Simulation summary

GeTe2 [P41212] by r2SCAN+rVV10 → volume 33.4 Å³ per atom
GeLi2PbS4 [I-42m], [001] axis strained uniaxially by +1.2% by DFT-r2SCAN → volume 21.0 Å³ per atom
Cl2HK [R-3m] by PET-MAD-S 1.6 (machine-learned potential) → volume 30.5 Å³ per atom
Co3NiRh2 [C2/m], [001] axis strained uniaxially by +2% by HSE12s (remark: doubtful: the cell isn't fully relaxed) → volume 13.4 Å³ per atom